Calculated properties

compound & system & method & remark & result \\
\hline
hydroxylated α-Al2O3(0001), with 5.1 terminal OH and 5.1 bridging OH per nm² & recoil ejection of OH from the surface, individual trajectory after a 6.835 eV surface-normal kick toward the vacuum on OH as a whole, linked to the slab by 1 O–Al bond, its O located 0.61 Å below the uppermost atom, 1.37 nm² cell at 0 K & r²SCAN molecular dynamics & - & potential energy change at 6.39 fs 1.68 eV; potential energy change at 14.08 fs 3.40 eV; potential energy change at 23.03 fs 4.64 eV; potential energy change at 36.53 fs 5.58 eV; potential energy change at 51.53 fs 5.94 eV \\
freestanding monolayer h-BN & recoil ejection of N from the surface, one run with a 20.71 eV kick on the outermost N, 3-fold N-B bonded to the surface, 25° from the outward normal at a random open azimuth, 4.06 nm² surface cell at 0 K & r²SCAN molecular dynamics & - & potential energy change at 3.8 fs 2.57 eV; potential energy change at 7.41 fs 6.39 eV; potential energy change at 10.92 fs 9.30 eV; potential energy change at 16.1 fs 11.62 eV; potential energy change at 22.26 fs 14.01 eV; potential energy change at 29.6 fs 15.56 eV \\
reconstructed bare β-Si3N4(0001) & one impact of a neutral 50 eV Ar atom, incident at 75° from the normal, on a line that passes 0.98 Å from N at the top and 1.38 Å from Si 0.6 Å below the top, slab at 0 K, depths below the host's highest atom, negative above it & r²SCAN molecular dynamics & one trajectory, not a mean & potential energy change at 25.9 fs 0.26 eV; potential energy change at 30.1 fs 0.40 eV; potential energy change at 53.9 fs 8.76 eV; potential energy change at 75 fs 8.80 eV; potential energy change at 99.2 fs 7.21 eV; potential energy change at 128.1 fs 5.65 eV \\
rearranged form of amorphous SiO2 with F & one impact of a neutral 25 eV Kr atom, incident along the normal, aimed at a point 0.1 Å from the highest Si atom, on a line that passes 0.89 Å from F 0.8 Å above the top and 0.10 Å from Si 0.4 Å below the top, slab at 0 K, depths below the host's highest atom, negative above it & r²SCAN molecular dynamics & the total energy wasn't well conserved; one trajectory, not a mean; a learned potential made the glass & potential energy change at 57.6 fs 12.80 eV; potential energy change at 97.9 fs 14.40 eV; potential energy change at 139.5 fs 15.82 eV; potential energy change at 179.7 fs 15.21 eV; potential energy change at 263.7 fs 12.86 eV; potential energy change at 305.7 fs 12.67 eV \\
a-InGaZnO4, initially bare, after adding HCl at 0.9 nm⁻² & recoil ejection of Cl from the surface, 4.865 eV Cl recoil perpendicular to and away from the surface, outermost site, 2 Cl–Zn surface bonds, cell area 1.16 nm², 0 K, one run & r²SCAN molecular dynamics & the fragment may still share charge with the slab where its flight was stopped; a learned potential made the glass & potential energy change at 10.3 fs 0.65 eV; potential energy change at 22.3 fs 1.72 eV; potential energy change at 34.3 fs 2.54 eV; potential energy change at 50.8 fs 3.22 eV; potential energy change at 68.8 fs 3.58 eV; potential energy change at 89.8 fs 3.66 eV \\
wurtzite-phase ZnO (10-10), bare prior to replacing O with 2 Cl (4.5 per square nanometre) & recoil ejection of ZnCl from the surface, outward-normal kick to the whole ZnCl group incl. shared ligands, 1 Zn-O, 2 Zn-Cl and 1 Cl-Zn bonds to the surface, Zn 1.23 Å below the highest atom, 1.34 nm² cell, 0 K, one trajectory, 9.182 eV recoil & r²SCAN molecular dynamics & may be off, as the trajectory didn't conserve energy well & potential energy change at 13.92 fs 0.85 eV; potential energy change at 25.36 fs 1.57 eV; potential energy change at 39.53 fs 2.22 eV; potential energy change at 54.44 fs 2.79 eV; potential energy change at 70.87 fs 3.52 eV; potential energy change at 88.06 fs 3.83 eV \\
pristine monoclinic HfO2(-111) & one impact of a neutral 25 eV Ar atom, θi = 0°, aimed at a spot 0.1 Å from the highest-lying Hf atom, trajectory line 1.69 Å from O lying at the top and 0.10 Å from Hf lying 0.9 Å below the top, T = 0 K, depth counted down from the host's highest atom, negative above it & r²SCAN molecular dynamics & the total energy wasn't well conserved; one trajectory, not a mean & potential energy change at 528 fs 4.12 eV \\
bare Si(100), with buckled dimers (p(2×2)) & one impact of a neutral 50 eV Kr atom, incident along the normal, on a line that passes 1.79 Å from Si at the top and 0.84 Å from Si 1.4 Å below the top, slab at 0 K, depths below the host's highest atom, negative above it & r²SCAN molecular dynamics & one trajectory, not a mean & potential energy change at 1.2 fs 0.00 eV; potential energy change at 7.3 fs 0.12 eV; potential energy change at 13.3 fs 0.64 eV; potential energy change at 19.5 fs 2.08 eV; potential energy change at 25.7 fs 5.00 eV; potential energy change at 32.3 fs 9.23 eV \\
bare MgO(100) & one impact of a neutral 25 eV Ar atom, incident along the normal, on a line that passes 1.09 Å from O at the top and 1.11 Å from Mg at the top, slab at 0 K, depths below the host's highest atom, negative above it & r²SCAN molecular dynamics & the total energy wasn't well conserved; one trajectory, not a mean & potential energy change at 1.2 fs -0.04 eV; potential energy change at 7.1 fs -0.04 eV; potential energy change at 13 fs 0.17 eV; potential energy change at 19 fs 1.72 eV; potential energy change at 25.5 fs 8.38 eV; potential energy change at 28.7 fs 11.45 eV \\
fluorinated bixbyite In2O3(111), with 10.1 F per nm² & recoil ejection of InF from the surface, kick along the outward normal to the group InF as a whole with ligands that it shared with its neighbours, which has 2 In-O, 3 In-F and 1 F-In bonds to the surface and whose In lies 1.32 Å below the highest atom, 1.78 nm² cell at 0 K, one trajectory after a recoil of 11.77 eV & r²SCAN molecular dynamics & - & potential energy change at 14.14 fs 1.26 eV; potential energy change at 26.03 fs 2.38 eV; potential energy change at 41.62 fs 3.76 eV; potential energy change at 57.14 fs 4.63 eV; potential energy change at 75.17 fs 5.52 eV; potential energy change at 95.58 fs 6.20 eV \\
uncovered TiN(100) substrate & one impact of a neutral 25 eV Ar atom, 0° off normal, aimed 0.1 Å from the center of the most open top-layer hollow, initial line of flight 1.40 and 1.58 Å from two top N atoms, T_sub = 0 K, depth w.r.t. the uppermost host atom (+ below, − above) & r²SCAN molecular dynamics & one trajectory, not a mean & potential energy change at 37.1 fs 15.37 eV; potential energy change at 78.8 fs 17.85 eV; potential energy change at 101.3 fs 15.66 eV; potential energy change at 118.1 fs 8.58 eV; potential energy change at 149.3 fs 5.71 eV; potential energy change at 163.5 fs 12.75 eV \\
WS2 in the monolayer limit & one impact of a neutral 15 eV Ar atom, θ = 0°, impact parameters 0.49 Å to the topmost S and 1.42 Å to W 1.6 Å below the top, T = 0 K, depth z positive into the slab from the highest host atom, z < 0 above it & r²SCAN molecular dynamics & one trajectory, not a mean & potential energy change at 1.3 fs -0.01 eV; potential energy change at 8.9 fs 0.10 eV; potential energy change at 16.7 fs 1.11 eV; potential energy change at 25.1 fs 5.30 eV; potential energy change at 29.3 fs 7.35 eV; potential energy change at 42.4 fs 11.00 eV \\
Si0.5Ge0.5(100)-(2×1), with one Cl on each dimer atom & one impact of a neutral 25 eV Kr atom, incident along the normal, on a line that passes 0.53 Å from Cl 2.0 Å above the top and 1.22 Å from Ge at the top, slab at 0 K, depths below the host's highest atom, negative above it & r²SCAN molecular dynamics & one trajectory, not a mean & potential energy change at 1.3 fs -0.02 eV; potential energy change at 9.8 fs 0.06 eV; potential energy change at 18.5 fs 0.90 eV; potential energy change at 27.5 fs 5.21 eV; potential energy change at 33.7 fs 9.25 eV; potential energy change at 41.1 fs 12.29 eV \\
initially bare Ge(100), with buckled dimers (p(2×2)), then modified (added HCl: 6.3 per nm²) & recoil ejection of GeHCl2 from the surface, kick along the outward normal to the group GeHCl2 as a whole, which has 1 Ge-Ge bond to the surface and whose Ge lies 1.80 Å below the highest atom, 1.28 nm² cell at 0 K, one trajectory after a recoil of 3.146 eV & r²SCAN molecular dynamics & - & potential energy change at 27.19 fs 0.46 eV; potential energy change at 55.79 fs 1.03 eV; potential energy change at 90.99 fs 1.62 eV; potential energy change at 139.39 fs 2.27 eV; potential energy change at 229.59 fs 2.72 eV \\
initially bare W(110), then modified (added H: 10.6 per nm²) & recoil ejection of W from the surface, kick along the outward normal to the W atom, which has 10 W-W and 3 W-H bonds to the surface and lies 1.06 Å below the highest atom, 0.85 nm² cell at 0 K, one trajectory after a recoil of 11.64 eV & r²SCAN molecular dynamics & - & potential energy change at 161.51 fs 9.82 eV; potential energy change at 208.18 fs 10.08 eV; potential energy change at 261.05 fs 10.01 eV \\
Mo(110), with half a layer of O in threefold hollows (2×1) & one impact of a neutral 25 eV Xe atom, incident along the normal, aimed at a point 0.1 Å from the highest Mo atom, on a line that passes 1.77 Å from O 1.1 Å above the top and 1.78 Å from O 1.1 Å above the top, slab at 0 K, depths below the host's highest atom, negative above it & r²SCAN molecular dynamics & one trajectory, not a mean & potential energy change at 486.2 fs 8.61 eV; potential energy change at 654.2 fs 6.02 eV \\